First-principles data

When SiC (space group P63/mmc) is calculated with DFT (LDA) (remark: doubtful: it includes the strain energy of another functional's geometry), the energy relative to the P3m1 structure is 772.8 meV/atom.